r2SCAN+rVV10 run on Li2Ba3I8 (C2/m) finished: calculated least direct gap with spin-orbit coupling = 3.61 eV
r2SCAN+rVV10 run on Tl2YBiS4 (P2/m) finished: calculated least direct gap with spin-orbit coupling = 0.87 eV
r2SCAN+rVV10 run on AgHgI2 (P-1) finished: calculated least direct gap with spin-orbit coupling = 2.08 eV
r2SCAN+rVV10 run on RbKHgSe (F-43m) finished: calculated least direct gap with spin-orbit coupling = 2.04 eV